Calculated properties

* Bi$_{2}$O$_{2}$Te$_{0.5}$Se$_{0.5}$ (I4/mmm), random-alloy phase: DFT (r2SCAN) (remark: The cell didn't keep the structure that is given, since the atoms of one kind of site moved 0.09 Å together, so its values are those of a distorted form) formation energy per atom -1.0 eV per atom
* tetragonal Mg$_{2}$NF (I4$_{1}$/amd), C$_{\mathrm{N}}$ center, at the chemical potential limit most favorable to the defect: r²SCAN with HSE06 band edges (remark: further charges may be stable) energy of defect formation with the Fermi level at the gap centre 2.35 eV